DFT results

crystal  space group  system  functional  remark  result
SnGe2  P3m1  (11-20) surface, 6.3 Å film, hydrogen-capped  DFT-PBE  doubtful: it includes the strain energy of another functional's geometry  excess energy per unit surface area vs. the bulk and free H2 molecules 0.379 J/m2
monoclinic ordered Bi2S1.5Te1.5  Cm, monoclinic  Cl substituting for S (Cl_S) (site 1 of 3), 1 in 9  PBE+D3(BJ)  -  cell length a 7.326 angstrom; cell parameter along the b axis 4.259 angstrom; c lattice constant 19.09 angstrom; average distance from the dopant site to its 6 nearest neighbors 3.106 angstrom; relative change in volume per atom 0.903 %
trigonal ScYN2  P3m1, trigonal  Ca substituting for Sc (Ca_Sc) (site 2 of 3), 1 in 9  DFT-r2SCAN  doubtful: it includes the strain energy of another functional's geometry  ΔE_sub 3.2 eV
orthorhombic CdInGaS4  Ama2, orthorhombic  -  PET-MAD-S 1.6 (machine-learned potential)  -  transverse acoustic velocity vT in polycrystalline form 2.113 km s⁻¹; ΘD (elastic) 240.7 K
monoclinic PdTiMoS6  Cm, monoclinic  freestanding sheet, 1 layer  r²SCAN+rVV10  -  electronic DOS in a window of about ±0.2 eV centered on the Fermi energy 0.227 states/eV per atom
cubic TiNbRu2  Fm-3m, cubic  -  DFT-r2SCAN  -  electronic DOS in a window of about ±0.4 eV centered on the Fermi energy 1.018 states/eV per atom
pyrite-type SiAs2  Pa-3  Te substituting for As, 1 in 16  DFT-PBEsol  -  electronic DOS in a window of about ±0.4 eV centered on the Fermi energy 0.229 states/eV per atom
antifluorite Rb2Se  -  (110) surface plane, 11.5 Å film  DFT-PBE  -  surface energy 0.2 J/m2